{"compound": "BaTiSb2", "space_group": "I-42d", "method": "HSE06+D3", "net moment [μB per atom]": 0.00}
{"compound": "NiTi6S14", "space_group": "R-3", "method": "HSE06+D3", "net moment [μB per atom]": 0.00}
{"compound": "LiTi3S6", "space_group": "P-3m1", "method": "r2SCAN+rVV10", "net moment [μB per atom]": 0.00}
{"compound": "Mg30CoFeO32", "space_group": "P4/mmm", "method": "r2SCAN+U", "remark": "the magnetic order is undecided", "net moment [μB per atom]": 0.02}
{"compound": "Tl2Ge2O7", "space_group": "C2/m", "method": "r2SCAN", "net moment [μB per atom]": 0.00}
{"compound": "Ga16BiAs15", "space_group": "I-43m", "method": "r2SCAN", "net moment [μB per atom]": 0.00}
{"compound": "MgHfTiRu3", "space_group": "P3m1", "method": "r2SCAN", "net moment [μB per atom]": 0.00}
{"compound": "RaCu2TiS4", "space_group": "P2221", "method": "r2SCAN+rVV10", "net moment [μB per atom]": 0.00}